Formula & Space group & Case & Theory & Remark & Highest phonon wavenumber at q = 0 (without LO–TO splitting) [cm⁻¹] \\
\hline
SnPd$_{2}$SeS$_{2}$ & C2/m, #12 & - & PET-OMat-S (machine-learned potential) & without LO-TO splitting & 325 \\
Sc$_{2}$MnCuSn$_{4}$ & Amm2, #38 & - & SevenNet-l3i5 (machine-learned potential) & without LO-TO splitting & 200 \\
Cu$_{2}$Al$_{2}$SeTe$_{3}$ & C2, #5 & - & SevenNet-0 (machine-learned potential) & without LO-TO splitting & 323 \\
C$_{9}$F$_{5}$N & P-1, #2 & - & rVV10 & without LO-TO splitting & 2310 \\
Ta$_{2}$NbB$_{6}$ & R-3m, #166 & - & PET-OMat-S (machine-learned potential) & without LO-TO splitting & 801 \\
HfCr$_{4}$Zn$_{3}$ & P4/mmm, #123 & - & r²SCAN & not the ground state; without LO-TO splitting & 218 \\
SrCu$_{3}$O$_{4}$ & P4/mmm, #123 & - & MACE-MPA-0 (machine-learned potential) & without LO-TO splitting & 535 \\
V$_{6}$Cr$_{5}$Ga & Immm, #71 & - & GGA-PBEsol & without LO-TO splitting & 345 \\
MgIn$_{2}$SiSn$_{2}$ & Ibam, #72 & - & PET-OMat-S (machine-learned potential) & doubtful: it relaxed to a cell whose proportions differ from the given one's by over 8%; without LO-TO splitting & 209 \\
WMo$_{3}$ & P2/m, #10 & - & GGA-PBEsol & without LO-TO splitting & 267 \\
Ga$_{2}$BN$_{3}$ & Imm2, #44 & at a pressure of 2.5 GPa & r²SCAN & without LO-TO splitting & 915 \\
Sn3Ge5Si6 & Cm & - & PET-MAD-S 1.6 (machine-learned potential) & without LO-TO splitting & 459 \\
BaNi$_{4}$O$_{7}$ & P6$_{3}$/m, #176 & - & SevenNet-0 (machine-learned potential) & without LO-TO splitting & 392 \\
Sc$_{2}$Ge$_{2}$S$_{7}$ & C2/m, #12 & - & MACE-MPA-0 (machine-learned potential) & without LO-TO splitting & 362 \\
LaIr$_{2}$Ga$_{2}$ & P4/nmm, #129 & - & PET-OMat-S (machine-learned potential) & without LO-TO splitting & 241 \\
Ta5Cr3 & P4/mmm & - & PET-OMat-S (machine-learned potential) & without LO-TO splitting & 269 \\